Calculated properties

1. Hf3ZrAu6In6 (space group I-42m, no. 121): PET-MAD-S 1.6 (machine-learned potential) energy of formation -0.3 eV per atom
2. (010) Nb6AsP5 surface (space group Imm2, no. 44), slab thickness = 15.0 Å: PBEsol calculated band gap 0.0 eV
3. Cs12O2Br5Cl3 (space group R32, no. 155): PBEsol (remark: doubtful) hole mass (harmonic mean over directions) 5.936 m_e
4. Cd3HgZnSe5 (space group Cm, no. 8): PBE (remark: doubtful: the gap is so narrow that the bands may be inverted) mean electron mass 0.03 electron masses
5. CuGaAl4O8 (space group F-43m), neutral O vacancy (next to 3 Al and 1 Cu), 28-atom cell: LDA mean outward shift of the defect site's first shell of neighbours -0.208 Å, largest shift of a host atom 0.712 Å
6. Sb2SSeTe, neutral sulfur-site vacancy in a sheet, cell size N_atoms = 35: PBEsol height between the outermost atoms 6.779 Å, mean outward shift of the defect site's first shell of neighbours -0.043 Å, largest shift of a host atom 0.064 Å
7. KSbSe2 (space group P2/c), (001) surface, 6.3 Å film: HSE06@PBE calculated smallest direct gap 1.719 eV
8. InTe (space group P63/mmc), sheet, 1 layer: LDA ionization potential 5.7 eV
9. Zr2Si (space group I4/mcm, no. 140), germanium incorporated on the silicon sublattice, 1/8 substitution: PET-OMat-S (machine-learned potential) substitution energy 0.2 eV
10. (100) CrB-type NiB surface, slab thickness = 8.7 Å: PBE (remark: doubtful: it includes the strain energy of another functional's geometry) surface energy 2.3 J/m²
11. PdSn, (100) surface slab, ~9 Å thick: PBE density of states within about 0.2 eV of the Fermi level 0.420 states/eV per atom
12. InGaO3 (space group R-3), (0001) surface, 14.1 Å film: PBEsol electron affinity 4.5 eV